crystal  space group  system  functional  valence band maximum below the vacuum level [eV]
trigonal KScSe₂  P3̄m1  (112̄0) surface, 13.7 Å thick layer  N12-SX  4.76
tetragonal Cd₂ZnSeTe₂  I4̄m2  (100) surface, 6.6 Å thick layer  TASK  5.47